crystal	symmetry	system	functional	result
wurtzite SiGe	P63mc	-	GFN1-xTB (tight binding)	lowest optical phonon at the zone centre (negative if imaginary) 62.24 cm⁻¹
Ti₄GeC₃	No. 215	-	GFN1-xTB (tight binding)	lowest optical phonon at the zone centre (negative if imaginary) 84.97 cm⁻¹
Au₉Ag₂NiIn₃	No. 156	-	MACE-MPA-0 (machine-learned potential)	lowest optical phonon at the zone centre (negative if imaginary) 15.48 cm⁻¹
Zr₃Si₃N₈	No. 174	at the lattice parameters of Ti₃Si₃N₈	GGA-PBE	lowest optical phonon at the zone centre (negative if imaginary) -367.1 cm⁻¹; mean electronic relative permittivity 6.465
Mg₂SnSiO₆	No. 146	-	GGA-PBE	lowest optical phonon at the zone centre (negative if imaginary) 188.7 cm⁻¹
GaInO3	R3c	-	GGA-PBEsol	lowest optical phonon at the zone centre (negative if imaginary) 133.7 cm⁻¹; mean electronic relative permittivity 4.784; long-wavelength refractive index (mean over directions) 2.187
CuGaAsCl	No. 24	-	PET-OMat-S (machine-learned potential)	lowest optical phonon at the zone centre (negative if imaginary) 12.47 cm⁻¹
hcp copper	-	-	EAM (force field)	lowest optical phonon at the zone centre (negative if imaginary) 112.4 cm⁻¹
GaY2N3	P3m1	-	GGA-PBEsol	lowest optical phonon at the zone centre (negative if imaginary) 48.07 cm⁻¹; mean electronic relative permittivity 7.438
ScAlB₂N₄	No. 6	-	GGA-PBE	lowest optical phonon at the zone centre (negative if imaginary) 84.36 cm⁻¹; mean electronic relative permittivity 6.062; long-wavelength refractive index (mean over directions) 2.462
lithium niobite	No. 194	-	GGA-PBEsol	lowest optical phonon at the zone centre (negative if imaginary) 70.48 cm⁻¹; mean electronic relative permittivity 8.538; long-wavelength refractive index (mean over directions) 2.922
Cs2FCl	R-3m	-	SevenNet-0 (machine-learned potential)	lowest optical phonon at the zone centre (negative if imaginary) 39.99 cm⁻¹
RhCo	No. 156	-	GGA-PBEsol	lowest optical phonon at the zone centre (negative if imaginary) 102.3 cm⁻¹
NaLiS2	P63/mmc	-	GGA-PBEsol	lowest optical phonon at the zone centre (negative if imaginary) 24.07 cm⁻¹
elemental gallium	No. 64	uniaxial strain ∥ [010]: -2.4%	MACE-MPA-0 (machine-learned potential)	lowest optical phonon at the zone centre (negative if imaginary) 58.40 cm⁻¹
Nb₂ZrRe	No. 10	-	GGA-PBEsol	lowest optical phonon at the zone centre (negative if imaginary) 130.7 cm⁻¹